Calculated properties

a short-circuited Co(0001)/wurtzite Al0.86Sc0.14N(0001)/Co(0001) capacitor (8 cation planes thick, ordered alloy with zigzag chains of the rarer cation, hcp Co strained to fit the film, abrupt single-domain model, planes counted from the interface that the polarization points away from) was studied in r²SCAN+rVV10 (remark: not checked against measurements; an electrode reconstructed), where its out-of-plane polar displacement of cations relative to anions in cation layer 7 equals 0.56 Å and its out-of-plane polar displacement of cations relative to anions in cation layer 8 equals 0.61 Å.
Within r²SCAN+rVV10, (0001)-oriented wurtzite Al0.86Sc0.14N between shorted (111)-oriented aluminum electrodes (t = 8 cation layers, ordered zigzag chains of minority cations, fcc Al strained to film, monodomain, abrupt interfaces, layers numbered along +P) (remark: not checked against measurements; an electrode reconstructed) is found to have an out-of-plane polar displacement of cations relative to anions in cation layer 7 of 0.56 Å and an out-of-plane polar displacement of cations relative to anions in cation layer 8 of 0.60 Å.
Within r²SCAN+rVV10, (0001)-oriented wurtzite Al0.67Sc0.33N between shorted (111)-oriented platinum electrodes (8 cation planes thick, ordered alloy with zigzag chains of the rarer cation, fcc Pt strained to fit the film, abrupt single-domain model, polarized from bottom to top, with one added N atom in the layer of cation plane 6 from the bottom, one per 55 Å², neutral cell, planes counted from the interface that the polarization points away from) (remark: not checked against measurements) is found to have an out-of-plane polar displacement of cations relative to anions in cation layer 7 of 0.49 Å and an out-of-plane polar displacement of cations relative to anions in cation layer 8 of 0.53 Å.
a P4mm KNbO3(001) slab between two NbO2-terminated SrNbO3(001) electrodes held at the same potential (17 cation planes thick, ending in KO, cubic perovskite SrNbO3 strained to fit the film, started as one domain, polarity named as it started, planes counted from the interface that the polarization points away from) was studied in r²SCAN+rVV10 (remark: not checked against measurements; the film split into two opposed domains, so its polarization and field are only means), where its out-of-plane polar displacement of cations relative to anions in cation layer 7 equals 0.07 Å, its out-of-plane polar displacement of cations relative to anions in cation layer 8 equals 0.08 Å, its out-of-plane polar displacement of cations relative to anions in cation layer 9 equals 0.03 Å, its out-of-plane polar displacement of cations relative to anions in cation layer 10 equals 0.00 Å, its out-of-plane polar displacement of cations relative to anions in cation layer 11 equals -0.03 Å and its out-of-plane polar displacement of cations relative to anions in cation layer 12 equals -0.08 Å.